[ωB97M-V/SMD//B3LYP-D4 with no outer waters] [RuF6]²⁻ dissolved in water, octahedral, triplet: lowest Wiberg bond order from Ru to F = 0.46, highest Wiberg bond order from Ru to F = 0.56
[harmonic transition-state theory on rev-vdW-DF2] the reaction Al(CH3)2(Cp)* → Al(CH3)(Cp)* + CH3* on Al-terminated θ-CuAl2(001) (remark: this method missed its lab check on barriers; a bond is so stretched that an adsorbate may be little more than its pieces): log10 of the backward rate constant in s⁻¹ (300 °C, per site at unit coverages) = 8.4
[DFT (PBEsol)] antipolar orthorhombic (Pbca) HfO2 with Y on 12.5% of the cation sites and compensating vacancies on 3.12% of the O sites, with the dopants filling adjacent cation planes in turn, normal to the polar phase's a axis, stress-free, Hf28Y4O62 cell (remark: not checked against measurements): energy relative to the polar Pca21 phase = -7.7 meV per formula unit
[rev-vdW-DF2] the reaction cyclo[CH(SiCl2)CHCHCHCH]* → cyclo[CH(SiCl)CHCHCHCH]* + Cl* on Ni-terminated δ-Ni2Si(100) (axes b < a < c): Si-Cl distance in the transition state (breaking bond) = 3.01 Å, magnitude of the transition state's imaginary frequency (rigid slab) = 67 cm-1, net Bader charge on the adsorbate in the transition state = -0.27 e, zero-point correction to the forward barrier = -0.01 eV
[r²SCAN-D4//ωB97X-D3(BJ)] gas-phase dissociative electron attachment e⁻ + SnMe3(dmp) → SnMe3 + dmp⁻, dmp: 3-dimethylaminopropyl (remark: not checked against measurements): thermochemical threshold energy at 0 K = 2.73 eV
[DFT (PBEsol)] TiO2:Al (rutile, 2 Al_Ti + 1 V_O in 16 f.u.), lowest arrangement found, stress-free, space group Cm (remark: not checked against measurements): lowest zone-center optical phonon (47-atom cell, no LO-TO splitting) = 65 cm-1, highest zone-center optical phonon (47-atom cell, no LO-TO splitting) = 883 cm-1
[r²SCAN+rVV10] polar Pca2₁ phase of Hf0.5Zr0.5O2 with 6.25 cat.% Ge, (001) film at -3% biaxial strain, one quasi-random Hf15Zr15Ge2O64 cell, single domain, axis 1 the long one and 3 along the polarization as counted from fluorite (remark: not checked against measurements; functionals disagree widely): piezoelectric constant d33,f of a clamped film (along its normal) = -1.24 pm/V
[DFT (r2SCAN)] MoSi2 [I4/mmm], C11b structure, in tension along [100], other stresses relaxed (remark: past the first instability in r2SCAN): shortest Si-Si distance (among the unstrained crystal's neighbours, at the highest stress) = 2.5 Å, longest Si-Si distance (among the unstrained crystal's neighbours, at the highest stress) = 2.77 Å, shortest Mo-Si distance (among the unstrained crystal's neighbours, at the highest stress) = 2.59 Å, longest Mo-Si distance (among the unstrained crystal's neighbours, at the highest stress) = 2.72 Å